Computed values

r²SCAN + T-matrix gives H on O's site in monoclinic HfO2 [P21/c] (threefold O site, charge -1, H relaxed off the site) (remark: not checked against measurements; the defect's scattering is probably a little low; a charged defect's resonance can depend on the cell's size; the change in the bonds probably reaches beyond the atoms calculated; the host's anharmonic force constants fit less well than usual) a lowest resonant phonon-scattering frequency (sharp or broad, from the scattering phase shifts) of 2.3 THz. r²SCAN+rVV10 predicts that the reaction O-SiHCl2* + OH → O-SiCl2(OH)* + H (ligand's substitution by a radical; following O-H* + SiHCl3 → O-SiHCl2* + HCl; the grafted Si is bonded to one O of the surface) on (101)-oriented alpha-cristobalite SiO<sub>2</sub> with a silanol number of 4.9 OH/nm2 (all single silanols) (cell area 1.63 nm²) has a zero-point correction to the reaction energy (from the separated reactants to the separated products) of -0.06 eV.